tetragonal perovskite BaTiO₃, biaxially strained by -1.6% in the (110) plane; PBEsol; wavenumber of the lowest-lying optical phonon at the Brillouin zone centre (negative if imaginary) -110.7 cm⁻¹; one-third of the trace of the high-frequency dielectric tensor 6.408; directionally averaged long-wavelength refractive index 2.531; vs expt.: unstrained BaTiO3 (P4mm): electronic permittivity = 5.4; unstrained BaTiO3 (perovskite, P4mm): refractive index = 2.4
NaRb₂TlF₆ [R3̄, rhombohedral]; PBEsol; mean atomic volume 17.2 Å^3/atom
cubic Ca₂Ge; PBEsol; calculated energy gap 0.51 eV
CoFe₈ [I4/mmm, tetragonal]; PET-OMat-S (machine-learned potential); Voigt–Reuss–Hill shear modulus 77.69 GPa; isotropic Young's modulus in the Voigt–Reuss–Hill (VRH) scheme 157.4 GPa; elastic tensor component C11 205.4 GPa; elastic tensor component C12 -94.04 GPa; elastic tensor component C13 43.95 GPa; elastic tensor component C33 91.36 GPa
CaB₂ZrO₆ [R3̄c, rhombohedral]; r2SCAN; m_h* (harmonic average over directions) 2.247 m0
CoGaS [Pmn2₁, orthorhombic], using the IrGaS cell parameters; PBEsol+DMFT; highest long-lived on-site d-electron moment in the paramagnetic (PM) phase 0.340 Bohr magnetons; instantaneous d-shell moment (maximum over sites) 1.473 Bohr magnetons; effective mass enhancement 1.455
Zr₄VWN₆ [C2/m, monoclinic]; HSE06 (remark: not the ground state); E_form -1.46 eV atom⁻¹
stannite Cu₂MnSnS₄ [I4̄2m, tetragonal], biaxially strained by +0.5% in the (110) plane; PET-OMat-S (machine-learned potential); mean atomic volume 20.7 Å^3/atom
Fe7Co [Im-3m]; SevenNet-0 (machine-learned potential); mean atomic volume 11.7 Å^3/atom
BaAg₂O₂ [I4₁/amd, tetragonal]; MACE-MPA-0 (machine-learned potential); wavenumber of the lowest-lying optical phonon at the Brillouin zone centre (negative if imaginary) -50.65 cm⁻¹
AgCuSb [F-43m], -4.5% biaxial strain in the (001) plane; PBEsol; wavenumber of the lowest-lying optical phonon at the Brillouin zone centre (negative if imaginary) 85.25 cm⁻¹
BaNi3Li2 [P6/mmm], on the lattice of BaNi3Zn2; LDA (VWN); DOS near E_F (about ±0.2 eV) 0.418 states/eV per atom; maximum local spin moment 0.000 Bohr magnetons
HfSnSe₂Te₂ [C2/m, monoclinic]; r2SCAN+D3(BJ) (remark: doubtful: it relaxed to a cell whose proportions differ from the given one's by over 8%); bulk modulus 25 GPa
SrRhGa3 [I4mm]; SCAN; DOS near E_F (about ±0.2 eV) 0.496 states/eV per atom
BaSrW2O8 [I-4m2]; WC; E_form -2.70 eV atom⁻¹
Ca₂PtAuP₂ [P6̄m2, hexagonal]; SevenNet-0 (machine-learned potential) (remark: without LO-TO splitting); highest optical phonon frequency at Γ 298 cm⁻¹
ZrSSe [P-3m1], on the lattice of PtSSe; r2SCAN+D3(BJ); mean NN distance 2.540 Å; mean Zr-site bond distance (CN = 6) 2.562 Å
TiMo₃S₄Te₄ [P3m1, trigonal], -0.5% axial strain in the [112̄0] direction; rVV10; wavenumber of the lowest-lying optical phonon at the Brillouin zone centre (negative if imaginary) 14.23 cm⁻¹
InGaO₃ [Pcca, orthorhombic]; HSE06; calculated minimum direct band gap 3.043 eV; vs expt.: InGaO3 (β-Ga2O3 type, C2/m): band gap = 3.3 eV (approximate)
Pb₃S₂Se [P3̄m1, trigonal]; LDA; elastic tensor component C44 54.88 GPa; Poisson's ratio ν_H in the Hill approximation 0.268; longitudinal sound speed in the polycrystalline material 3.625 km/s; polycrystalline shear wave velocity 2.040 km/s; Debye characteristic temperature from elastic data 228.9 K
Ti3Mo [Immm]; HSE06; polycrystalline shear wave velocity 3.156 km/s; Debye characteristic temperature from elastic data 412.7 K; vs expt.: Ti0.75Mo0.25 (alloy, bcc (β), Im-3m): Debye temperature = 320 K (calorimetric, low-temperature specific heat)
BaHfAs₂O₈ [P3̄, trigonal]; PBEsol; bulk modulus 33 GPa
ZrIn₃ [I4/mmm, tetragonal], biaxially strained by -1.2% in the (001) plane; PET-MAD-S 1.6 (machine-learned potential); wavenumber of the lowest-lying optical phonon at the Brillouin zone centre (negative if imaginary) 89.59 cm⁻¹
AgInSTe [I212121]; r2SCAN; mean atomic volume 28.9 Å^3/atom
MoSTe [Cm, monoclinic], -3% axial strain in the [010] direction; r2SCAN+D3(BJ); mean atomic volume 21.6 Å^3/atom
K2HfRuO6 [Fm-3m]; SCAN (remark: doubtful: the run may have ended in a false, metastable or unconverged electronic or spin state); net magnetization 0.00 μB/atom
BaMg₅P₄ [P3̄m1, trigonal]; r2SCAN+SOC; m_h* (harmonic average over directions) 0.348 m0
V₂In [I4/mmm, tetragonal], -1.5% axial strain in the [001] direction; HSE06; calculated energy gap 0.00 eV
Mg₄Bi₆O₁₃ [Amm2, orthorhombic]; HSE06; calculated minimum direct band gap 3.330 eV
Y₃Au₂Si [P4/mmm, tetragonal], using the Y₃Au₂Ga cell parameters; MN15-L; calculated energy gap 0.00 eV
Ba₃CaN₂O [P4/mmm, tetragonal]; PBEsol; wavenumber of the lowest-lying optical phonon at the Brillouin zone centre (negative if imaginary) -134.2 cm⁻¹
Ti₄PtZn [Cmmm, orthorhombic]; HSE06; Debye characteristic temperature from elastic data 338.9 K